Calculations on ordered ZnTe₀.₂₅Se₀.₇₅ [I-42m] with hybrid DFT (HSE06) yield a formation energy per atom of -0.80 eV/atom.
With DFT (r2SCAN), we obtain for Zn₂SiO₄ [Pbca] a shear elastic modulus of 45 GPa and a Young's modulus of 121 GPa.
Calculations on the V₃Ni(221) surface [Pm-3n] with DFT (r2SCAN) yield a surface energy of 2.89 J/m^2.
With hybrid DFT (HSE06), we obtain for Zn₄OSe₃ [P-43m] a V/N of 19.8 Å³ per atom.